DFT results

Within RPBE//rev-vdW-DF2, CHCHCHCHCHCH* dissociation to CHCHCHCHCHC* + H* at the (0001) surface of cobalt is found to have a reaction barrier measured from the adsorbed reactant of 0.54 eV. Within r2SCAN+rVV10, a vacuum-separated HfO2 (100) slab containing 6 cation planes and constructed from the nonpolar orthorhombic structure (space group Pbcn) (hkl in the 4.9 × 5.7 × 5.2 Å cell setting, 2 H2O/30 Å² adsorbed on each face) (remark: not checked against measurements) is found to have an energy above the monoclinic bulk (space group P21/c), with H2O referenced to the free molecule at 0 K of 112.0 meV per cation and an energy of the uncleaved crystal above the bulk monoclinic phase (space group P21/c) of 120.4 meV per cation. Within GGA-PBEsol, a single Rh adatom on bare β-Si3N4(0001) (remark: the same calculation in r2SCAN+rVV10 missed its lab check on metal adatoms; the surface is metastable, as it has a lower form) is found to have an E_ads (vs. isolated atom, negative = bound) of -5.882 eV. Within ωB97M-V//ωB97X-D3(BJ), the gas-phase dissociation NHEt⁺ (rearranged) → MeCH=NH + H⁺ (parent molecule: ethylaminyl radical) (remark: not checked against measurements) is found to have an energy change on dissociation at 0 K of 9.28 eV. one Mg atom on a free-standing graphene monolayer with a divacancy and 4 substitutional O at its rim was studied in r2SCAN+rVV10 (remark: this method missed its lab check), where its binding energy at the most stable site, relative to the free atom (positive = bound) equals 0.79 eV, its most favorable site energy measured from bulk magnesium equals 1.03 eV and its ΔE at the most stable site, relative to an adatom on the defect-free sheet equals -0.64 eV. the aqueous conversion of [Co(NH3)(H2O)5]²⁺ (octahedral, quartet) to [Co(NH3)(H2O)4]²⁺ (trigonal bipyramidal, quartet) (stoichiometry completed with H₂O(l)) was studied in PBE0-D3(BJ)/SMD//B3LYP-D4 with no outer waters (remark: not checked against measurements), where its ΔG°(25 °C) equals 14.8 kJ mol⁻¹. Within r²SCAN, the (F_O–P_Si) defect complex in alpha-quartz SiO2 (most stable geometry for each charge state) (remark: not checked against measurements) is found to have a relaxation volume in charge state 0 of 19.1 Å3, a strain derivative of the formation energy in charge state 0 under tensile biaxial strain in the (001) plane of -96 meV/%, a rate of change of the formation energy with uniaxial-stress tensile strain along [100], q = 0, lowest value over orientations of -50 meV/% and a dE_f/dε for uniaxial stress ∥ [100] (ε > 0 in tension, q = 0, max. over orientations) of -21 meV/%. Within r2SCAN+rVV10//rev-vdW-DF2, the reaction NH* → H* + N* on Al-terminated RuAl(100) (remark: the same calculation in rev-vdW-DF2 missed its lab check) is found to have a reaction barrier measured from the adsorbed reactant of 1.54 eV.